First-principles data

r²SCAN run on La3Lu5Pd4(110) surface (P4/mmm, tetragonal) finished: work function Φ = 3.13 eV
PBEsol run on NaCl-type dysprosium arsenide(100) surface finished: work function Φ = 4.13 eV
r²SCAN run on hexagonal tantalum diboride(10-11) surface finished: work function Φ = 4.43 eV; vs expt.: TaB2 (P6/mmm): work function = 4.06 eV (extrapolated to 0 K from linear high-temperature dependence)
r²SCAN+rVV10 run on AsLu2Te(10-14) surface (R-3m, rhombohedral) finished: work function Φ = 3.12 eV
r²SCAN run on TcZr8(20-1) surface (C2/m, monoclinic) finished: work function Φ = 3.42 eV
r²SCAN run on CoCu6Ga3(001) surface (P4/mmm, tetragonal) finished: work function Φ = 4.58 eV
PBEsol run on GeNi2Sr(0001) surface (P63/mmc, hexagonal), no spin finished: work function Φ = 2.22 eV
r²SCAN+D4 run on N6Si2Ta3(0001) surface (R-3m, rhombohedral) finished: work function Φ = 5.21 eV
r²SCAN run on fluorite-type purple plague(111) surface finished: work function Φ = 4.50 eV
r²SCAN run on AgAu2Pd(221) surface (P4/mmm, tetragonal) finished: work function Φ = 4.88 eV
r²SCAN run on Al3Ru(221) surface (Pm-3m, cubic) finished: work function Φ = 4.18 eV
PBEsol run on Rh5Si3(100) surface (Pbam, orthorhombic) finished: work function Φ = 4.64 eV